First-principles data

[r2SCAN] Ni₃RhTe₈ in R3̄: formation energy per atom = -0.23 eV/atom
[r2SCAN] LiNb₈O₁₀ in Pmmm: B0 = 234 GPa
[r2SCAN] GdAl₂₃Ge₆O₄₈ in Pm: formation energy per atom = -2.96 eV/atom
[HSE06] HfSn₂GeO₈ in I4̄2m: theoretical lowest direct bandgap = 4.06 eV, theoretical energy gap including spin-orbit interaction = 3.93 eV
[r²SCAN+rVV10] K2Sr3Ti4O11F2 in I4/mmm, (001) surface: surface energy per unit area = 0.28 J/m²
[r2SCAN] CoNiGe₂ in Pmn2₁: B0 = 157 GPa
[r2SCAN] ReCo₃Ge₅Te₃ in Pc: shear modulus = 67 GPa, Young modulus = 166 GPa
[PBEsol] LaNi₂Ir₃ in P6/mmm: mean formation energy of a set of vacancies = 2.28 eV
[rev-vdW-DF2] BiSn5Se6 in P21/m, (100) surface: surface energy per unit area = 0.25 J/m²
[r2SCAN] Ni7In4Ge3 in P6/m: B0 = 127 GPa
[r²SCAN+rVV10] NaBi3O3SICl in Pmma, (001) surface: surface energy per unit area = 0.12 J/m²
[r2SCAN] ZrNbGa4 in C2/m: average volume per atom = 16.9 Å³/atom
[r2SCAN] TlNbO3 in R3m: average volume per atom = 13.9 Å³/atom
[r2SCAN] LiAg3O4 in P-43n: net magnetic moment μ = 0.00 Bohr magnetons per atom
[HSE06] LiWIn₂₆P₂₆ in F4̄3m: theoretical VBM–CBM gap = 0.63 eV
[r2SCAN] LiLuHf4Zr15O39 in P1: average volume per atom = 11.8 Å³/atom